Computed values

crystal	symmetry	case	method	remark	result
Zr2CrN3	Immm	-	DFT (r2SCAN)	-	E_f -1.50 eV per atom
TiRhSi	Pnma, orthorhombic	(100) surface, d_slab = 6.2 Å	r2SCAN+SOC	-	DOS near EF (about ±0.2 eV) 0.575 states/eV per atom
Y13PbAs7Sb7	R3	-	r2SCAN+SOC	-	DOS near EF (about ±0.4 eV) 0.195 states/eV per atom
TiW2Mo4Al	R-3m, rhombohedral	neutral antisite Al on the Ti sublattice, cell size N_atoms = 32	DFT-PBEsol	-	DOS near EF (about ±0.4 eV) 0.821 states/eV per atom
tetragonal SrTiO3	I4/mcm	Mg substituting for Ti, 1 in 8	r2SCAN+D3(BJ)-ATM	doubtful	total magnetization of the cell 0.339 μB; highest spin moment of any atom 0.044 μB
In3GaAl2P6	Cm, monoclinic	neutral P vacancy defect (site 5 of 6), 36-atom simulation cell, with respect to the elemental phases	hybrid DFT (HSE06)	doubtful: it includes the strain energy of another functional's geometry	formation enthalpy 3.20 eV
Ti6GaN	R-3, rhombohedral	-	mBEEF	doubtful: it includes the strain energy of another functional's geometry	E_f -0.64 eV per atom
BiSF	P3m1, trigonal	sheet, number of layers: 3	HSE06+D3	doubtful	EA 6.48 eV
CeRuSn	C2/m	(001) surface, 19.2 Å film	DFT-PBEsol	-	E_surf 1.32 J/m²
Sb3Te2Se2	C2/m	(001) surface, 14.3 Å film	hybrid DFT (HSE06)	-	WF 4.09 eV
VNi3Se4	P-43m	neutral Se vacancy, 32-atom cell	DFT (r2SCAN)	-	DOS near EF (about ±0.4 eV) 0.766 states/eV per atom
Ge2SeTe	R3m	(11-20) surface, 6.1 Å film	vdW-DF3-opt2	doubtful: it includes the strain energy of another functional's geometry	E_surf 0.52 J/m²
SrZn2Al6	P4/mmm	La substituting for Sr, 1 in 4	DFT-PBEsol	doubtful	DOS near EF (about ±0.4 eV) 0.426 states/eV per atom
VCoSi	R-3m, rhombohedral	Mn-for-Co substitution (next to 2 Si and 6 V), 12.5% Mn doping	DFT-PBEsol	-	calculated gap between the highest occupied and lowest unoccupied levels 0.000 eV
Au6CuIn2	P42/mnm, tetragonal	(001) surface, d_slab = 4.0 Å	HISS	-	calculated VBM–CBM gap 0.00 eV
Bi2Si2O7	C2/m	(110) surface, 5.6 Å film	DFT-PBEsol	-	EA 3.65 eV
InAl3As4	P-4m2	Ge substituting for As (site 1 of 5), 3.12% Ge	DFT (r2SCAN)	-	cell parameter a 4.076 Å; lattice parameter c 23.30 Å; avg. dopant–NN distance (4 neighbors) 2.598 Å; per-atom volume change ΔV/V0 0.044 %
K2CuNiF6	I4/mmm, tetragonal	-	r2SCAN-L	doubtful	highest spin moment of any atom 1.538 μB
FePd2Ni5	I4/mmm, tetragonal	(100) surface, d_slab = 3.6 Å	DFT (r2SCAN)	-	DOS near EF (about ±0.2 eV) 1.190 states/eV per atom; spin polarisation near the Fermi level -64.18 %; highest spin moment of any atom 3.301 μB
Pt3Al	P4/mbm	In substituting for Al, 1 in 8	DFT-PBEsol	-	DOS near EF (about ±0.4 eV) 0.569 states/eV per atom
BaV2P2	I4/mmm, tetragonal	Mo-for-vanadium substitution, 1 in every 10 substituted	AM05	doubtful: it includes the strain energy of another functional's geometry	substitutional energy 0.35 eV
W3RuIr2	P4/mmm	-	HSE12s	-	calculated VBM–CBM gap 0.00 eV
Co5InAl4	P4/mmm, tetragonal	(110) surface, d_slab = 4.0 Å	BEEF-vdW	-	DOS near EF (about ±0.2 eV) 1.269 states/eV per atom; spin polarisation near the Fermi level -57.82 %; highest spin moment of any atom 1.347 μB
Li2H6S3O	Cm, monoclinic	-	HSE06+BSE	-	lowest direct exciton binding energy 0.708 eV; photon energy of the first optically allowed exciton resonance 4.107 eV; refractive index at λ = 589 nm from the Bethe–Salpeter equation 1.964